We ran ωB97M-V/SMD//B3LYP-D4 with no outer waters on the aqueous equilibrium [Fe(H2O)6]²⁺ + C2H6O7P2²⁻ ⇌ [Fe(C2H6O7P2)(H2O)4] + 2 H2O (ligand, in any protonation state: 1-hydroxyethane-1,1-diphosphonate) (remark: this method missed its lab check; the method's mean absolute error on like measurements is 8.1 log units) and found that its log10 of the complex formation constant at 25 °C is 14.0 and its standard reaction free energy ΔG° at 25 °C is -80.0 kJ/mol.
We ran PBE0-D3(BJ)/SMD//B3LYP-D4 with 12 explicit outer waters on the reaction [Co(H2O)6]²⁺ + C2H3N ⇌ [Co(C2H3N)(H2O)5]²⁺ + H2O in aqueous solution (ligand, in any protonation state: acetonitrile) (remark: the same calculation in ωB97M-V/SMD missed its lab check; the method's mean absolute error on like measurements is 2.2 log units) and found that its log10 of the complex formation constant at 25 °C is 2.3.
When the aqueous equilibrium [Mg(H2O)6]²⁺ + C2H4O7P2⁴⁻ ⇌ [Mg(C2H4O7P2)(H2O)4]²⁻ + 2 H2O (ligand, in any protonation state: 1-hydroxyethane-1,1-diphosphonate) is calculated with r²SCAN-D4/SMD//B3LYP-D4 with 12 explicit outer waters (remark: the same calculation in ωB97M-V/SMD missed its lab check; the method's mean absolute error on like measurements is 1.9 log units), the log10 of the complex formation constant at 25 °C is 11.1.
When the aqueous equilibrium [Au(H2O)2]⁺ + S2O3²⁻ ⇌ [Au(S2O3)(H2O)]⁻ + H2O (ligand, in any protonation state: thiosulfate) is calculated with ωB97M-V/SMD//B3LYP-D4 with 12 explicit outer waters plus a DLPNO-CCSD(T) correction found without them (remark: the same calculation in ωB97M-V/SMD missed its lab check; the method's mean absolute error on like measurements is 2.3 log units), the log10 of the complex formation constant at 25 °C is 22.1.